NiCl₂ adsorbed on the mixed aluminum/nickel-terminated (110) face of NiAl already covered with 5.3 C₂H₅ species per square nanometer, 0.94 nm² cell by rev-vdW-DF2 (remark: the layer rearranges into a lower form than its reference) → net QTAIM charge on the adsorbate -1.33 e, ΔΦ (after minus before adsorption) 0.00 eV, highest harmonic wavenumber of the adsorbate 383 cm^-1